DFT results

Co2TiGe (space group #225) / DFT-r2SCAN / volume 12 Å³ per atom
In2AlAsP2 (space group #1) / r2SCAN+rVV10 / volume 24 Å³ per atom